A neutral Ta vacancy defect (Vac(Ta)) (site 1 of 3) in Ta7Nb9 in Pm-3m (supercell of 32 atoms) was studied in HISS, where its D(E) averaged from about 0.4 eV below to about 0.4 eV above EF equals 0.919 states/eV per atom.
As substituting for Sb in CsK2Sb in Fm-3m (1 in 8) was studied in HSE06, where its calculated max. energy gap near EF equals 1.541 eV and its calculated E_LUMO − E_HOMO equals 1.541 eV. In the lab, undoped CsK2Sb (Fm-3m) shows a band gap of 1.0 eV.
The (101) face of palladium(II) sulfide in P4_2/mmc (film 9.1 angstroms in thickness) was studied in PBEsol, where its ionization energy equals 5.5 eV.
The (10-10) face of Ba2Pt3Zn6 in P-62m (film 20.3 angstroms in thickness) was studied in HSE06 (remark: doubtful: it includes the strain energy of another functional's geometry), where its surface energy γ equals 0.7 J/m2.
A slab cut parallel to the (100) plane of Na2Tl3Br5 (thickness ≈ 13 Å, indices referred to the ordered cell, In substituted for the outermost Tl) was studied in PBEsol, where its EA equals 3.3 eV.
Within LDA, a Ge substitutional on Al (Ge(Al)) (site 6 of 8) in Al8AsSb7 in P3m1 (substituted fraction x = 1/32) (remark: doubtful: the moment doesn't fit the electron count, so bands are partly filled on this k-mesh) is found to have a total spin magnetic moment of the cell of 0.555 Bohr magnetons and a maximum local spin moment of 0.088 Bohr magnetons.
Within vdW-DF2, the (100) face of Cs2NiCl5 in I4mm (film 18.0 angstroms in thickness) is found to have a maximum local spin moment of 0.662 Bohr magnetons.
Within r2SCAN+rVV10, a neutral Te vacancy defect (Vac(Te)) in magnesium telluride in R-3m (28-atom simulation cell, Mg-rich chemical potentials) (remark: doubtful: it includes the strain energy of another functional's geometry) is found to have a ΔEf of 1.6 eV.
Within HSE06, HfCuGe2 in P4/nmm is found to have a D(E) averaged from about 0.2 eV below to about 0.2 eV above EF of 0.313 states/eV per atom.
Within HISS, CuSn2 in Fm-3m is found to have a calculated band-gap energy of 0.0 eV.
Within PET-OMAD-S (machine-learned potential), a Sn substitutional on Bi (Sn(Bi)) in Na2Li2CaBi2 in R-3m (substituted fraction x = 1/8) is found to have a substitution energy of 1.0 eV.
Within SG4, the (100) surface of Nb7Mo in I4/mmm (11.5 Å film) is found to have a D(E) averaged from about 0.2 eV below to about 0.2 eV above EF of 1.155 states/eV per atom.
La3IrO7 in Cmcm was studied in r2SCAN+rVV10, where its magnetic moment per atom equals 0.2 μB per atom.
Within LDA, the (110) face of Ta9Nb2 in C2/m (film 8.9 angstroms in thickness) is found to have a work function of 4.3 eV.
A W substitutional on Mo (W(Mo)) in Zr2MoCu in Fm-3m (substituted fraction x = 1/8) was studied in PET-OMat-S (machine-learned potential), where its substitution energy equals 0.4 eV.
Within DSH, H substituting for O (site 1 of 7) in Ba3V4O13 in C2/c (1 in 26) (remark: doubtful) is found to have a calculated max. energy gap near EF of 4.219 eV.
Within HSE06, the (010) surface of In5P4Sb in Imm2 (10.6 Å film) is found to have a calculated band-gap energy of 1.1 eV.
The (010) face of CaMg5Ga2 in Immm (film 12.6 angstroms in thickness) was studied in HSE06 (remark: doubtful), where its D(E) averaged from about 0.2 eV below to about 0.2 eV above EF equals 0.344 states/eV per atom.
Within LDA, a neutral B interstitial (B(i)) in TiWB2 in Pmc2_1 (supercell of 32 atoms) is found to have a D(E) averaged from about 0.4 eV below to about 0.4 eV above EF of 0.237 states/eV per atom.
La3Rh9B2Ge in P-3m1 was studied in r2SCAN, where its formation energy equals -0.7 eV/atom.
Within HSE06, the (001) face of PtPd2Cu in Cmcm (film 7.6 angstroms in thickness) (remark: doubtful: it includes the strain energy of another functional's geometry) is found to have a surface energy γ of 1.6 J/m2.
Within WC, a Ti substitutional on Al (Ti(Al)) in WAl12 in Im-3 (x_Ti = 2.08%) is found to have a D(E) averaged from about 0.4 eV below to about 0.4 eV above EF of 0.366 states/eV per atom.
S substituting for P (site 1 of 3) in Ta5NbAs3P3 in P3m1 (1 in 9) was studied in r2SCAN, where its D(E) averaged from about 0.4 eV below to about 0.4 eV above EF equals 0.177 states/eV per atom.
A (101) film of CaLa2O2 (about 12 Å thick (on the ordered crystal's own axes), with Pr for the outermost La) was studied in SOGGA, where its work function equals 2.3 eV.
Neutral H at an interstitial site (H(i)) in Cu7Al in Fm-3m (32-atom simulation cell, Al-rich chemical potentials) was studied in r2SCAN, where its ΔEf equals 0.5 eV.
Sc3RuGa2Al2Zn in Amm2 was studied in HSE06, where its longitudinal wave speed cL in a polycrystal equals 5.729 km/s, its transverse sound velocity vt of the polycrystalline aggregate equals 3.180 km/s and its elastic-constant Debye temperature TD equals 405.2 K.
Within HSE06+D3(BJ), a F substitutional on O (F(O)) (next to 1 Mg and 3 Sn) in Mg3Sn2ZnO6 in Pm (substituted fraction x = 1/24) (remark: doubtful: it includes the strain energy of another functional's geometry) is found to have a substitution energy of 0.3 eV.
Within r2SCAN, the (10-10) face of TiNbFe4 in P-3m1 (film 4.0 angstroms in thickness) (remark: doubtful: it includes the strain energy of another functional's geometry) is found to have a surface energy γ of 2.5 J/m2.
Within PBEsol, Ge2O3 in R-3 is found to have a CBM effective mass of 1.30 m0.
Within PBEsol, Sn substituting for Ta (site 2 of 2) in Ta3Ti2VC6 in P-1 (1 in 6) is found to have a D(E) averaged from about 0.4 eV below to about 0.4 eV above EF of 0.388 states/eV per atom.
Within r2SCAN, the (100) face of WTaAs3 in C2/m (film 22.1 angstroms in thickness) is found to have a work function of 4.9 eV.
RhGa4 in P-42_1c was studied in optB86b-vdW (remark: doubtful: it includes the strain energy of another functional's geometry), where its formation energy equals -0.3 eV/atom.